We ran HISS on oxygen vacancy in low-density amorphous InGaZnO₄ (5.53 g/cm³) (N = 168 atoms, sample 7) (remark: a learned potential made the glass; not checked against measurements; corrected for the glass's own relaxation) and found that its transition level below conduction band (+2/0, between each charge's most stable site) is 0.20 eV.